First-principles data

Q: What does PBEsol give for ordered Ba₂In₂.₅Ga₀.₅Si in No. 44 (remark: doubtful: the cell and its end members may not have kept one structure)?
A: The mixing enthalpy with respect to P6̄m2 Ba₂Ga₃Si and P6̄m2 Ba₂In₃Si is -3.565 meV atom⁻¹.

Task: estimate the PBEsol result for ordered Ba₂In₀.₅Ga₂.₅Si in No. 44 (remark: doubtful: the cell and its end members may not have kept one structure).
Answer: mixing enthalpy with respect to P6̄m2 Ba₂Ga₃Si and P6̄m2 Ba₂In₃Si 7.319 meV atom⁻¹